Simulation summary

Calculations on a 2D slab of Ga4TeSe2S with LDA yield a direction-averaged hole mass mh (harmonic mean) of 0.218 m_e. With PBEsol, we obtain for NaBCl4 in Cmcm (remark: doubtful) a direction-averaged hole mass mh (harmonic mean) of 2.671 m_e. Calculations on hafnium titanate in P2_1 (+0.5% [100] uniaxial strain) with PBEsol (remark: doubtful) yield a direction-averaged hole mass mh (harmonic mean) of 2.631 m_e. Calculations on La2BeSb2Te in P-6m2 (at 1.5 GPa) with r2SCAN+SOC yield a direction-averaged hole mass mh (harmonic mean) of 0.410 m_e. With PBEsol, we obtain for cesium auride in Pm-3m (-0.75% [111] uniaxial strain) a direction-averaged hole mass mh (harmonic mean) of 0.104 m_e. Calculations on yttrium chloride in P6_3/m with r2SCAN (remark: doubtful) yield a direction-averaged hole mass mh (harmonic mean) of 1.254 m_e. With optB88-vdW, we obtain for ZrGe3O8 in P-4m2 a direction-averaged hole mass mh (harmonic mean) of 2.946 m_e. Calculations on Ca2ZrTiO6 in Pmm2 with PBEsol yield a direction-averaged hole mass mh (harmonic mean) of 1.625 m_e. With LDA, we obtain for a 2D slab of HfSSe a direction-averaged hole mass mh (harmonic mean) of 0.185 m_e and a mean 2D Young's modulus of 76.88 N/m. With PBE+D3(BJ), we obtain for Mg2PCl in R3m (remark: doubtful) a direction-averaged hole mass mh (harmonic mean) of 0.373 m_e. With SCAN, we obtain for AlGa2SbAs2 in Cm a direction-averaged hole mass mh (harmonic mean) of 0.119 m_e. With mBJ, we obtain for Zn3MgS3Se in R3m (+1.5% [1-100] uniaxial strain) a direction-averaged hole mass mh (harmonic mean) of 0.581 m_e.